formula, space group, system, functional, remark, result, measured
InAuCs2H6, "Cm, no. 8", -, PBEsol, -, V/N 20.3 Å³ per atom, -
Al4Cr, "Im-3m, no. 229", -, MACE-MPA-0 (machine-learned potential), -, formation energy 0.09 eV per atom, Al4Cr (ε): formation enthalpy = -85.9 kJ/mol
InCdPd10, "C2/m, no. 12", -, HSE06, -, formation energy -0.37 eV per atom, -
B2PAs, "Pmc2_1, no. 26", +2.4% biaxial strain in the (001) plane, rSCAN, -, calculated minimum vertical band gap 1.194 eV, -
Al2GaInSb4, "Cm, no. 8", -, r2SCAN, -, V/N 30.7 Å³ per atom, -
Pt3Nb, "Pm-3m, no. 221", -, PBEsol, -, lowest optical phonon frequency at Γ (imaginary shown as negative) 106.6 cm⁻¹, -
CuSiO3, Pmma, -1.5% uniaxial strain along [010], HSE06+D3(BJ), not the ground state, lowest optical phonon frequency at Γ (imaginary shown as negative) 49.84 cm⁻¹, -
PtCa2P, "Amm2, no. 38", -, LDA, -, V/N 21.7 Å³ per atom, -
ilmenite-type NiMnO3, "R-3, no. 148", -, PBEsol, -, total magnetic moment per atom 0.20 μ_B/atom, "saturation moment per atom = 0.14 μB (ilmenite, approximate, per formula unit)"
ordered Ga0.75Al0.25As, "P3m1, no. 156", -, HSE06, -, V/N 22.9 Å³ per atom, -
bixbyite indium oxide, "Ia-3, no. 206", +1.2% biaxial strain in the (001) plane, r2SCAN, -, lowest optical phonon frequency at Γ (imaginary shown as negative) 98.55 cm⁻¹; one-third of the trace of the high-frequency dielectric tensor 4.364; mean long-wavelength refractive index 2.089, "unstrained In2O3 (Ia-3): electronic permittivity = 3.95, refractive index = 1.95 (at 1250 nm)"
In2AuAgZr8, "C2/m, no. 12", +2% biaxial strain in the (001) plane, PBEsol, -, calculated band-gap energy 0.00 eV, -